DFT results

When 4H-SiC ((0001) plane strained biaxially by -0.8%) is calculated with DFT (PBE), the static dielectric constant is 10.5. In experiments on unstrained SiC (4H, P63mc), the static permittivity is 9.7 (300 K).
When Li₂SnF₆ (space group P-31m) (+1% [11-20] uniaxial strain, lateral dimensions fixed) is calculated with r2SCAN meta-GGA, the static dielectric constant is 6.7.
When AlBN₂ (space group P3m1) (under an applied pressure of 16 GPa) is calculated with AM05, the static dielectric constant is 9.4.
When YSc₂In₂N₅ (space group Immm) ((001) plane strained biaxially by +0.8%) is calculated with DFT (PBE) (remark: doubtful), the static dielectric constant is 70.8.